With DFT-r2SCAN, we obtain for Ni2CuZn (I4/mmm) an ε2^inter(0.5 eV) of 28, an ε2^inter(0.75 eV) of 28, an ε2^inter(1 eV) of 24, an ε2^inter(1.25 eV) of 24, an ε2^inter(1.5 eV) of 23 and an ε2^inter(2 eV) of 17. With DFT-HSE06, we obtain for monoclinic AuNaSe2 (P2_1/c) a theoretical band gap of 1.6 eV. Calculations on AgCrTeO6 (Cc) with DFT-r2SCAN yield an absolute local spin moment on Ag including SOC of 0.39 μB and an absolute local spin moment on Cr including SOC of 1.59 μB. With r2SCAN shifted to the HSE06 gap, we obtain for monoclinic C3CsN3O (P2_1/c) a zero-frequency electronic refractive index of 1.71, an electronic part of the relative permittivity (εel) of 2.92, a real refractive index (589 nm) of 1.75, a birefringence Δn at long wavelengths of 0.389, an optical birefringence at 589 nm of 0.436 and an Abbe number (νd) of 21.